Calculated properties

compound & symmetry & functional & NN Se–O separation [Å] & NN Ta–O separation [Å] & NN Ba–O separation [Å] \\
\hline
Ba2Ta6O21Se2 & C2/m & r2SCAN & 1.71 & 1.85 & 2.74 \\